At the rev-vdW-DF2 level, Sn2Si4C3Ge3 (space group P3m1) (+1.2% biaxial strain in the (0001) plane) (remark: doubtful) shows a minimum first-shell coordination distance d_min of Ge of 2.286 Å. At the LDA (VWN) level, moschelite (dimercury diiodide) (space group I4/mmm) shows a computed smallest direct gap of 1.794 eV.